HfC (Fm-3m), (100) surface, 16.2 Å slab, relaxed in the 1×1 cell, cut between atomic planes 2.32 Å apart, with Hf and C outermost on both sides, for the Hf atom 2.35 Å below the outermost atom
functional: r²SCAN
vertical shift from the bulk lattice site (positive towards the vacuum): -0.02 Å
lateral atomic relaxation from the bulk-truncated position: 0.00 Å
Bader charge: 2.01 e
d_min(Hf-C): 2.286 Å

platinum (Pt) (Fm-3m, cubic), kink on the close-packed B-type step (triangular microfacet) on the (111) surface, vicinal model: unreconstructed (13 15 7), interkink distance = 9.7 Å, terrace width = 8.0 Å, Pt site average for coordination 7 within 3.32 Å
functional: GGA-PBEsol
outward displacement from the bulk position normal to the vicinal surface: -0.17 Å
mean bond-length relaxation (d − d_bulk)/d_bulk: -2.8 %
mean energy of the filled d states (EF set to zero): -2.69 eV

platinum(IV) selenide (PtSe2) (P-3m1, trigonal), (0001) surface plane, 1T polytype, 21.2 Å slab relaxed in a 1×1 surface cell, cleaved between atomic planes 2.70 Å apart, Se-terminated on both sides, surface Se atom
functional: r2SCAN+rVV10
vertical shift from the bulk lattice site (positive towards the vacuum): 0.02 Å
lateral atomic relaxation from the bulk-truncated position: 0.00 Å
Bader charge: -0.09 e
d_min(Se-Pt): 2.522 Å

carborundum (SiC) (P63mc, hexagonal), (10-14) surface plane, 4H polytype, 16.5 Å slab, relaxed in a 1×1 cell, cleaved between planes 0.16 Å apart, Si-terminated on one side and C-terminated on the other, on the C-terminated face, the Si atom 0.28 Å below the outermost atom
functional: r²SCAN
remark: may depend on the slab's thickness
vertical shift from the bulk lattice site (positive towards the vacuum): -0.26 Å
lateral atomic relaxation from the bulk-truncated position: 0.10 Å
Bader charge: 2.60 e
d_min(Si-C): 1.767 Å
atomic moment μat: 0.00 μ_B

NiGa(111) surface (Pm-3m, cubic), asymmetric 16.6 Å slab cleaved across an interlayer gap of 0.83 Å to expose gallium and nickel faces, positions optimized in the 1×1 cell, nickel face, Ni atom nearest the vacuum
functional: r²SCAN
vertical shift from the bulk lattice site (positive towards the vacuum): -0.31 Å
lateral atomic relaxation from the bulk-truncated position: 0.00 Å
Bader charge: -0.23 e
d_min(Ni-Ga): 2.262 Å

Rh (Fm-3m), step along [1-12] on the (110) surface, unreconstructed, one layer high, from the vicinal (13 11 -1) surface with terraces 13.1 Å wide, mean over the Rh atoms with 11 neighbours within 3.20 Å
functional: GGA-PBEsol
outward displacement from the bulk position normal to the vicinal surface: 0.03 Å
mean bond-length relaxation (d − d_bulk)/d_bulk: -0.5 %
mean energy of the filled d states (EF set to zero): -3.01 eV

ZrSi2 (Cmcm), (001) surface, C49 structure, axes c < a < b, 18.3 Å slab, relaxed in the 1×1 cell, cut between atomic planes 1.83 Å apart, with Zr and Si outermost on both sides, for the outermost Si atom
functional: r²SCAN
vertical shift from the bulk lattice site (positive towards the vacuum): 0.13 Å
lateral atomic relaxation from the bulk-truncated position: 0.27 Å
Bader charge: -0.70 e
closest Si–Si separation: 2.35 Å

Si3N4 (P63/m), (11-21) surface, β-Si3N4-type structure, 13.8 Å slab, relaxed in the 1×1 cell, a corrugated cut whose sides interlock by 0.52 Å, with Si outermost on both sides, for the Si atom 0.67 Å below the outermost atom
functional: r²SCAN
remark: a lower structure may be missing; may depend on the slab's thickness
vertical shift from the bulk lattice site (positive towards the vacuum): -1.30 Å
lateral atomic relaxation from the bulk-truncated position: 0.39 Å
Bader charge: 2.99 e
d_min(Si-N): 1.687 Å

elemental silicon (Si) (Fd-3m, cubic), (310) surface plane, slab thickness 18.1 Å, relaxed 1×1 cell, cleavage through a plane with its atoms apportioned to both sides, Si depth 1.15 Å below the outermost atom
functional: r²SCAN
vertical shift from the bulk lattice site (positive towards the vacuum): -0.46 Å
lateral atomic relaxation from the bulk-truncated position: 0.41 Å
Bader charge: -0.31 e
closest Si–Si separation: 2.312 Å

GaN (F-43m), (110) surface, 19.1 Å slab, relaxed in the 1×1 cell, cut between atomic planes 1.59 Å apart, with Ga and N outermost on both sides, for the Ga atom 1.56 Å below the outermost atom
functional: r²SCAN
vertical shift from the bulk lattice site (positive towards the vacuum): 0.05 Å
lateral atomic relaxation from the bulk-truncated position: 0.01 Å
Bader charge: 1.60 e
d_min(Ga-N): 1.938 Å

wolfram (W) (Im-3m, cubic), step kink (step edge ∥ [1-11]) on the (110) surface, 7-fold coordinated W site (neighbors within 3.28 Å) on vicinal (13 11 -4) with 9.3 Å wide terraces and a kink–kink distance of 9.1 Å, no reconstruction
functional: GGA-PBEsol
outward displacement from the bulk position normal to the vicinal surface: -0.25 Å
mean bond-length relaxation (d − d_bulk)/d_bulk: -4.2 %
mean energy of the filled d states (EF set to zero): -2.17 eV

aluminum monophosphide (AlP) (F-43m, cubic), (100) surface plane, slab thickness 19.2 Å, surface cell 1×1, ions relaxed, plane spacing d = 1.37 Å at the cut, as-cut terminations Al and P, Al side, Al atom nearest the vacuum
functional: r²SCAN
remark: may depend on the slab's thickness
vertical shift from the bulk lattice site (positive towards the vacuum): 0.02 Å
lateral atomic relaxation from the bulk-truncated position: 0.01 Å
Bader charge: 1.10 e
d_min(Al-P): 2.38 Å
atomic moment μat: 0.16 μ_B